{"formula": "GaAlN2", "sg": "P3m1", "case": "(11-20) surface, 4.7 Å film", "xc": "PBE+D3(BJ)", "remark": "doubtful: it includes the strain energy of another functional's geometry", "surface formation energy [J m-2]": 2.47}